Calculated properties

At the r2SCAN+D3(BJ) level, RbKCaH4 (I4mm) shows a lowest zone-centre optic mode frequency (negative when imaginary) of 70.26 cm^-1, a mean high-frequency relative permittivity of 2.780, a n_avg (long-wavelength limit, mean over directions) of 1.667 and a refractive index difference n_e − n_o of -0.012.
At the DFT-PBEsol level, SrPtGe2 (strontium platinum germanide) (R-3m) shows a (ρλ)_avg over directions of 17.94 10⁻¹⁶ Ω m², a (ρλ)_ab of 15.02 10⁻¹⁶ Ω m², a product of resistivity and electron mean free path along the c direction of 29.41 10⁻¹⁶ Ω m², a ν_H of 0.346, an aggregate compressional wave velocity V_P of 3.629 km/s and an aggregate shear-wave velocity V_S of 1.760 km/s.